First-principles data

Q: What does r²SCAN+rVV10 give for Al2CuY in No. 12?
A: The density of states within about 0.4 eV of the Fermi level is 0.487 states/eV per atom.

Q: What does r2SCAN meta-GGA give for Pt5Ta3 in No. 65?
A: The density of states within about 0.4 eV of the Fermi level is 0.628 states/eV per atom.

Task: estimate the HSE12 result for a neutral Al monovacancy (V_Al) in AlGa3Zn3 in No. 148 (28-atom cell).
Answer: density of states within about 0.4 eV of the Fermi level 0.252 states/eV per atom

Task: estimate the HSE03 result for CoRuP2 in P21/m.
Answer: density of states within about 0.4 eV of the Fermi level 0.216 states/eV per atom

Task: estimate the BEEF-vdW result for HfW2TiO8 in Immm.
Answer: density of states within about 0.4 eV of the Fermi level 0.352 states/eV per atom

Task: estimate the HSE06 hybrid DFT result for Fe2Pd5Ni in No. 139.
Answer: density of states within about 0.4 eV of the Fermi level 0.400 states/eV per atom, spin polarisation near the Fermi level -47.77 % and largest spin moment on one atom 3.769 μB

Task: estimate the HSE06 hybrid DFT result for GaRh2LaGe in No. 107.
Answer: density of states within about 0.4 eV of the Fermi level 0.380 states/eV per atom

Task: estimate the GGA-PBEsol result for a P dopant on a S site (P_S) (4-fold site) in Ir3S8 in No. 148 (1 in 24).
Answer: density of states within about 0.4 eV of the Fermi level 0.122 states/eV per atom